We ran DFT (r2SCAN) on Sr₃Pt₂P₄ [C2/m] and found that its mean ε2 over 800–2500 nm (interband only, no Drude term) is 8.1. When La2Pt3CuSn4 [P-4m2] is calculated with DFT (r2SCAN), the mean ε2 over 800–2500 nm (interband only, no Drude term) is 24.